{"formula": "ordered Ti₀.₅Hf₀.₅GeSi", "sg": "C2, no. 5", "xc": "PET-OMAD-S (machine-learned potential)", "average volume per atom [Å³/atom]": 15.7}
{"formula": "ordered W₀.₅Mo₀.₅O₃", "sg": "P4cc, no. 103", "case": "ε_biax = -0.5% in the (001) plane", "xc": "DFT (PBEsol)", "(001) out-of-plane strain [%]": 0.179}
{"formula": "ordered In₀.₅Al₀.₅N", "sg": "P3m1, no. 156", "xc": "MACE-MPA-0+D3(BJ) (machine-learned potential)", "formation energy [eV per atom]": -0.70}
{"formula": "Cs3CuCoO4", "sg": "Cmcm", "xc": "PBE+U", "formation energy [eV per atom]": -1.38}
{"formula": "ordered PbZr₀.₅Ti₀.₅O₃", "sg": "Pmm2, no. 25", "case": "ε_biax = +1% in the (100) plane", "xc": "DFT-LDA", "average volume per atom [Å³/atom]": 13.3}
{"formula": "BaCd₂Sb₂", "sg": "P-3m1, no. 164", "xc": "DFT (PBEsol)", "modulus of rigidity (Hill average) [GPa]": 15.66, "polycrystalline Young's modulus (Hill) [GPa]": 41.89, "single-crystal elastic constant C11 [GPa]": 77.76, "single-crystal elastic constant C12 [GPa]": 27.55, "single-crystal elastic constant C13 [GPa]": 27.80, "single-crystal elastic constant C33 [GPa]": 66.04}
{"formula": "MgCu4O5", "sg": "R-3m", "xc": "DFT (PBE)", "net magnetic moment μ [μB per atom]": 0.11}
{"formula": "W2Mo2S3Se5", "sg": "P3m1", "xc": "PBE+D3(BJ)", "formation energy [eV per atom]": -0.74}
{"formula": "zirconium tetrachloride", "sg": "P2/c, no. 13", "xc": "DFT-LDA", "remark": "doubtful", "average electron effective mass [mₑ]": 2.25}
{"formula": "Al₄In₄N₅P₃", "sg": "Pm, no. 6", "xc": "PET-OMat-S (machine-learned potential)", "modulus of rigidity (Hill average) [GPa]": 52.52, "polycrystalline Young's modulus (Hill) [GPa]": 135.1}
{"formula": "Al₃AsSb₂", "sg": "I-4m2, no. 119", "xc": "r2SCAN meta-GGA", "average volume per atom [Å³/atom]": 27.2}
{"formula": "O₅TiW", "sg": "Pmc2₁, no. 26", "xc": "DFT (PBEsol)", "remark": "doubtful", "hole conductivity effective mass (directional harmonic mean) [mₑ]": 1.738}
{"formula": "PtS₄Sn", "sg": "C2/m, no. 12", "case": "ε_biax = +3% in the (001) plane", "xc": "PBE+D3(BJ)", "remark": "doubtful", "average electronic part of the relative permittivity": 10.27, "orientationally averaged refractive index in the long-wavelength limit": 3.205}
{"formula": "NbZrSi2O8", "sg": "I-4m2", "xc": "r2SCAN meta-GGA", "remark": "doubtful: it includes the strain energy of another functional's geometry", "formation energy [eV per atom]": -3.12}
{"formula": "hexagonal YPdAl", "sg": "P-62m", "case": "-3% biaxial strain in the (11-20) plane", "xc": "PET-OMAD-S (machine-learned potential)", "average volume per atom [Å³/atom]": 18.9}
{"formula": "rock-salt magnesium sulfide", "xc": "DFT (PBE)", "computed bandgap [eV]": 2.81}